Calculated properties

Formula; Case; Method; Remark; Result
α-cristobalite SiO₂(101) slab bearing 4.9 single silanols (≡Si-OH) per square nanometer of surface; "band of the Si-O stretch of OH bonded to Si (mixed with the motion of the slab's own bonds; the lower in wavenumber of 2 such; one mode per cell) at the reacting site after the step O-Ru(C5H5)* + H2O → O-Ru(OH)* + CpH (earlier: RuCp2 binds at O-H and loses Cp as CpH), 1.6 nm² per periodic cell"; DFT-PBEsol; the product may have lower forms; average bond length for the stretching mode 1.640 Å
bare Si(001)-2×1; band of the symmetric Sn-H stretch of SnH3 bonded to Ge (one mode per cell) at the reacting site after the step SnH4(g) → SnH3* + H* (at neighbouring atoms of two dimers in one row (bare Ge and bare Ge)), 2.4 nm² per periodic cell; DFT-PBEsol; the product may have lower forms; average bond length for the stretching mode 1.714 Å
β-Si₃N₄(0001) with 6.0 NH₂/nm² and 6.0 NH/nm²; band of the antisymmetric N-C stretch of CH3 bonded to N (2 modes per cell) at the reacting site after the step N-H* + SiMe2(NMe2)2 → N-SiMe(NMe2)2* + CH4, 1.5 nm² per periodic cell; r2SCAN+rVV10; the product may have lower forms; "average bond length for the stretching mode 1.449 Å; Cartesian harmonic force constant k coupling the two atoms along their bond 20.9 eV/Å²; fraction of the band's vibrational character from the assigned motion 77 %"
Ru(0001), with a quarter layer of O in hcp hollows (2×2); band of the antisymmetric C-H stretch of CH3 bonded to Ru (2 modes per cell) at the reacting site after the step InMe3 → InMe2* + Me*, 1.0 nm² cell; rev-vdW-DF2; the product may have lower forms; average bond length for the stretching mode 1.105 Å
hydroxylated α-Al2O3(0001), with 15.3 bridging OH per nm²; band of the O-H stretch of OH bonded to two Al (one mode per cell) at the reacting site after the step O-H* + (O)2HfCl2* → (O)3HfCl* + HCl (earlier: HfCl4 binds at O-H and loses Cl as HCl, then the grafted group loses Cl as HCl to another O-H), 1.4 nm² cell; rev-vdW-DF2; the product may have lower forms; average bond length for the stretching mode 0.971 Å
hydroxylated monoclinic HfO2(-111), with 2.3 terminal OH and 2.3 bridging OH per nm²; "band of the Hf-O stretch of OH bonded to two Hf (the lower in wavenumber of 2 such; one mode per cell) at the reacting site before the step O-HfCl3* + H2O → O-HfCl2(OH)* + HCl (earlier: HfCl4 binds at O-H and loses Cl as HCl), 1.3 nm² cell"; DFT-PBEsol; -; average bond length for the stretching mode 2.143 Å
pristine Rh(111); "band of the symmetric C-H stretch of CH3 bonded to C (the higher in wavenumber of 2 such; one mode per cell) at the reacting site after the step ZnEt2 → ZnEt* + Et*, 1.0 nm² per periodic cell"; r2SCAN+rVV10; the product may have lower forms; "average bond length for the stretching mode 1.097 Å; Cartesian harmonic force constant k coupling the two atoms along their bond 28.7 eV/Å²; fraction of the band's vibrational character from the assigned motion 79 %"
amorphous InGaZnO₄ surface carrying 6.9 × 10¹⁴ OH/cm²; band of the antisymmetric C-H stretch of CH3 bonded to Ga (4 modes per cell) at the reacting site before the step O-GaMe2* + H2O → O-GaMe(OH)* + CH4 (earlier: GaMe3 binds at O-H and loses Me as CH4), 1.2 nm² per periodic cell; rev-vdW-DF2; one small patch, and a learned potential made the glass; average bond length for the stretching mode 1.101 Å
pristine Mo(110); band of the antisymmetric C-H stretch of CH3 bonded to three Mo (one mode per cell) at the reacting site after the step GaMe3 → GaMe2* + Me*, 1.1 nm² per periodic cell; r2SCAN+rVV10; the product may have lower forms; "average bond length for the stretching mode 1.123 Å; Cartesian harmonic force constant k coupling the two atoms along their bond 23.2 eV/Å²"
pristine Co(0001); band of the antisymmetric Mo-Cl stretch of Cl bonded to Co and Mo (one mode per cell) at the reacting site after the step MoCl5 → MoCl4* + Cl*, 0.8 nm² per periodic cell; DFT-PBEsol; the product may have lower forms; average bond length for the stretching mode 2.379 Å
OH-terminated 4H-SiC(0001) (one OH per surface Si atom); band of the Si-O stretch of OH bonded to Mo and Si (2 modes per cell) at the reacting site after the step O-H* + MoO2Cl2 → O-MoO2Cl* + HCl, 1.0 nm² per periodic cell; rev-vdW-DF2; "an idealized termination; the product may have lower forms"; average bond length for the stretching mode 1.694 Å